DFT results

* self-trapped holes (a peroxide at charge +2) in amorphous Ga-Zn oxide (Ga:Zn = 1:2), E_F = E_CBM, with the perfect film as reference: HISS (remark: a learned potential made the glass; not checked against measurements, and a related check on crystals missed) standard deviation over sites at the top of the valence band of the formation energy (charge +2) 0.61 eV